- rutile TiO₂ (P4₂/mnm, #136): DFT-LDA hole effective mass (harmonic mean over directions) 2.704 m₀; vs observed: TiO2 (anatase, I41/amd): hole mass 0.8 m_e (298 K)
- tetragonal Sr₃ZrTiO₇ (I4mm, #107): DFT (PBEsol) hole effective mass (harmonic mean over directions) 1.401 m₀
- orthorhombic Al₂GeO₅ (Pnma, #62): DFT (PBEsol) (remark: doubtful) hole effective mass (harmonic mean over directions) 3.439 m₀
- tetragonal Ga₂AlN₃ (I4̄m2, #119): DFT (PBEsol) hole effective mass (harmonic mean over directions) 0.479 m₀, Voigt–Reuss–Hill shear modulus 109.4 GPa, isotropic Young's modulus in the Voigt–Reuss–Hill (VRH) scheme 275.9 GPa, second-order elastic constant C11 374.6 GPa, second-order elastic constant C12 54.35 GPa
- trigonal Cd₂MgS₃ (P3m1, #156), +2.4% biaxial strain in the (0001) plane: WC hole effective mass (harmonic mean over directions) 0.419 m₀
- baddeleyite-type HfO₂, +1.5% biaxial strain in the (100) plane: DFT (PBE) (remark: doubtful) hole effective mass (harmonic mean over directions) 2.646 m₀
- rhombohedral Li₂TaPO₆ (R3, #146): DFT (PBE) hole effective mass (harmonic mean over directions) 2.600 m₀, Voigt–Reuss–Hill shear modulus 128.4 GPa, isotropic Young's modulus in the Voigt–Reuss–Hill (VRH) scheme 309.1 GPa, second-order elastic constant C11 330.8 GPa, second-order elastic constant C12 53.97 GPa
- orthorhombic ZnSiN₂, -2% uniaxial strain along [010]: DFT (PBEsol) hole effective mass (harmonic mean over directions) 1.060 m₀, strain energy 3.912 meV/atom, uniaxial stress (tension positive) -5.999 GPa
- orthorhombic SnGe₃O₈ (Immm, #71), -0.8% uniaxial strain along [010]: DFT (PBEsol) hole effective mass (harmonic mean over directions) 1.307 m₀, strain energy 0.877 meV/atom, uniaxial stress (tension positive) -3.024 GPa
- β-Zn₂V₂O₇ (C2/m, #12), at 3 GPa: GLLB-SC (remark: doubtful) hole effective mass (harmonic mean over directions) 2.693 m₀
- orthorhombic GeSe₂ (Fdd2, #43), +0.75% biaxial strain in the (001) plane: DFT (PBE) (remark: doubtful) hole effective mass (harmonic mean over directions) 2.882 m₀
- rhombohedral Mg₅S₃Se₂ (R3m, #160): DFT (PBEsol) hole effective mass (harmonic mean over directions) 0.733 m₀
- cubic Na₃LiCl₄ (P4̄3m, #215): DFT (PBE) (remark: doubtful) hole effective mass (harmonic mean over directions) 2.355 m₀
- triclinic CdZnPt₂F₁₂ (P1̄, #2): GLLB-SC (remark: doubtful) hole effective mass (harmonic mean over directions) 4.175 m₀
- trigonal In₃GaTe₄ (P3m1, #156), -3% biaxial strain in the (0001) plane, other dimensions held: TASK hole effective mass (harmonic mean over directions) 0.283 m₀
- tetragonal LaBiV₂O₈ (I4̄m2, #119): DFT (PBE) (remark: doubtful) hole effective mass (harmonic mean over directions) 4.606 m₀